compound, space group, functional, volume [Å³/atom]
tetragonal BaYO₂Cl, #99, LDA, 21.7